Simulation summary

According to r2SCAN+rVV10, an S atom (in CH3O3S; bonded to 3 O and C) of reacted MeSO3H (split into CH3O3S (on Zr) and H (on O)) on (-111)-oriented monoclinic ZrO2 after surface hydroxylation (4.5 × 10¹⁴ OH/cm² in bridging sites) (coverage 0.75 per nm²) (remark: other products may be lower) has a length of the shortest sulfur–oxygen bond of 1.44 Å, a longest S–O bond of 1.50 Å, an interatomic distance between bonded S and C atoms of 1.76 Å and a z − z(top heavy atom of the adsorbate-free surface) of 1.3 Å.
At the r2SCAN+rVV10 level, an S atom (in CH3O3S; bonded to 3 O and C) of reacted MeSO3H (split into CH3O3S (on Mo) and H (on O)) on Mo(110), with half a layer of O in threefold hollows (2×1) (coverage 0.89 per nm²) (remark: other products may be lower) shows a length of the shortest sulfur–oxygen bond of 1.44 Å, a longest S–O bond of 1.52 Å, an interatomic distance between bonded S and C atoms of 1.75 Å and a z − z(top heavy atom of the adsorbate-free surface) of 1.7 Å.